Simulation summary

- tetragonal V4ZrHfH8 (I-4): optB86b-vdW near-Fermi-level density of states (DOS, window half-width ≈ 0.4 eV) 0.495 states/eV per atom, ΔE_mix vs. I41/a HfV2H4 and I41/a ZrV2H4 -0.316 meV per atom